Simulation summary

Within SevenNet-0 (machine-learned potential), Sn₃GeSi₂N₈ (Pm) (-0.75% (001) biaxial strain) is found to have an energy relative to the unstrained cell of 0.829 meV/atom and a mean in-plane stress, positive in tension of -1.256 GPa.
Within r2SCAN, RhHfGe (P6̄2m) (+2.25% (0001) biaxial strain) (remark: doubtful) is found to have an energy relative to the unstrained cell of 10.35 meV/atom.